Within r²SCAN, interstitial O at the Σ9 (221)[1-10] symmetric tilt grain boundary in diamond-cubic Si (most stable site, charge 0, one solute atom per 1.33 nm²) is found to have a distance from the O solute to the nearest Si atom of 1.64 Å and an atomic volume of the O solute (Voronoi) of 20.0 Å³.